{"formula": "Pd2 Pt1(011̄1) slab", "sg": "P3̄m1", "xc": "r2SCAN+rVV10", "WF [eV]": 5.48}
{"formula": "Mg1 N1 Sc3(110) slab", "sg": "Pm3̄m", "xc": "r²SCAN", "WF [eV]": 3.55}
{"formula": "F17 H8 Li8 Mg6 Rb5", "sg": "Cmmm", "xc": "r2SCAN+rVV10", "bulk elastic modulus [GPa]": 64}
{"formula": "Cu1 Hg3 O4", "sg": "P4̄", "xc": "r2SCAN+U", "calculated minimum vertical gap between the valence and conduction bands [eV]": 0.69, "calculated Eg^SOC [eV]": 0.71}
{"formula": "Ag4 Cu1 I5", "sg": "C2/m", "xc": "DD-r2SCANH with spin-orbit coupling", "calculated bandgap [eV]": 2.84}
{"formula": "In4GaN5", "sg": "Cmc21", "case": "(010) surface", "xc": "r2SCAN+rVV10", "γ_surf [J m⁻²]": 1.68}
{"formula": "Al3 Fe2 Si1", "sg": "Fd3̄m", "xc": "r2SCAN, from the optical spectrum", "free-carrier plasma energy [eV]": 1.10}
{"formula": "Mo1 Zr5(110) slab", "sg": "C2/m", "xc": "r²SCAN", "WF [eV]": 3.25}
{"formula": "Ni6 Sb5 Sm3", "sg": "Pmmn", "xc": "r2SCAN+rVV10", "spin polarization P of the electric current (P < 0 for minority spin) [%]": 0.00, "rms Fermi velocity [10⁵ m/s]": 3.44, "smallest principal value of the plasma frequency tensor [eV]": 2.16, "resistivity–mean free path product [10⁻¹⁶ Ω m²]": 22.5, "product of bulk resistivity and mean free path along the most favourable axis [10⁻¹⁶ Ω m²]": 14.0, "product of bulk resistivity and mean free path along the least favourable axis [10⁻¹⁶ Ω m²]": 38.0}
{"formula": "Hg1 Lu1 Tl5 Zr1", "sg": "P4/mmm", "xc": "r²SCAN", "calculated bandgap [eV]": 0.00}
{"formula": "Cd1 Os5 Ti6", "sg": "P4/mmm", "xc": "r²SCAN", "modulus of rigidity [GPa]": 117, "modulus of elasticity [GPa]": 295}
{"formula": "Ca4 N3 Y1", "sg": "R3̄m", "xc": "r²SCAN", "minimum plasma frequency over polarization directions [eV]": 0.37, "median-to-maximum ratio of the plasma frequencies along the three principal axes": 1, "planar-surface αs [%]": 70, "light transmittance τv of a layer of thickness 10 nm under daylight illumination [%]": 68, "quasi-static Q_LSPR (−ε1/ε2) at 633 nm": 0.00, "reflectance (633 nm) [%]": 18}
{"formula": "B2 YCu", "xc": "r2SCAN+rVV10", "atomic volume [Å^3/atom]": 20.5}
{"formula": "Au1 Ba1 Sb1 Te3", "sg": "P2₁/c", "xc": "r²SCAN", "modulus of rigidity [GPa]": 14, "modulus of elasticity [GPa]": 36}
{"formula": "Al2 Au1 In1 Li2 Pd2 Ti3", "sg": "P3m1", "xc": "B3LYP", "atomic volume [Å^3/atom]": 18.4}
{"formula": "MnZnAl3Sb3Te2", "sg": "R3m", "xc": "r2SCAN+rVV10", "ρ [g/cm³]": 4.65, "energy relative to competing phases [meV/atom]": 22, "cohesive energy Ec [eV/atom]": 3.32}
{"formula": "Ag1 Cu2 Na1 O4", "sg": "P1̄", "xc": "r2SCAN+U", "bulk elastic modulus [GPa]": 104}
{"formula": "Ga2 La1 O6 Y1", "sg": "R3", "xc": "G0W0 from r2SCAN (with r2SCAN's spin-orbit coupling added)", "calculated Eg^dir (G0W0+SOC) [eV]": 6.16, "calculated energy difference between the lowest direct and fundamental quasiparticle gaps (G₀W₀ including spin–orbit coupling) [eV]": 0.06}
{"formula": "As6 Mg4 Si3 Te1", "sg": "R3", "xc": "r2SCANh", "calculated minimum vertical gap between the valence and conduction bands [eV]": 2.50, "calculated Eg^SOC [eV]": 2.34, "ρ [g/cm³]": 3.68, "energy relative to competing phases [meV/atom]": 41}
{"formula": "Ag2 Au1 P6 Sn5", "sg": "P3̄m1", "xc": "Boltzmann equation in r2SCAN", "remark": "without scattering by electrons; metallic, and in good metals electrons carry most of the heat; the lattice part leaves out scattering by electrons, so may be too high", "ratio of κL in the most conductive direction to that in the least conductive at 300 K (Boltzmann transport, r²SCAN)": 1.42, "lowest principal lattice thermal conductivity at 300 K from the phonon Boltzmann equation with r2SCAN force constants [W/(m K)]": 0.70, "average κL at 300 K (BTE, r2SCAN) [W/(m K)]": 0.90}
{"formula": "Ca2 Lu3 N4", "sg": "P3̄m1", "xc": "r²SCAN", "calculated bandgap [eV]": 0.00}
{"formula": "Ba1 Ca2 P2(0001) slab", "sg": "P3̄m1", "xc": "r2SCAN+rVV10", "γ_surf [J m⁻²]": 0.68}
{"formula": "Cd1 Cu1 Sc1 Te4 Tl2", "sg": "P3m1", "case": "temperature: 600, bands: hse06, carriers: holes, doping: 19", "xc": "AMSET without the carriers' screening of phonons (r2SCAN's bands fitted to HSE06's, with spin-orbit coupling)", "hole mobility at 600 K (AMSET) [cm2/V·s]": 17, "hole mobility μh at 600 K along the second-highest-mobility axis (AMSET) [cm2/V·s]": 19, "polar optical phonon (POP) fraction of intrinsic hole scattering at 600 K [%]": 94, "1/τ_POP (holes, pure crystal, 600 K) [per ps]": 202.3, "μh (p = 10¹⁹ cm⁻³, 600 K, AMSET) [cm2/V·s]": 17, "electrical conductivity σ computed with AMSET for 10¹⁹ cm⁻³ hole doping at 600 K [S/cm]": 26}
{"formula": "Li2 Mg2 Si1 Te1", "sg": "R3̄m", "xc": "HSE", "calculated minimum vertical gap between the valence and conduction bands [eV]": 1.90}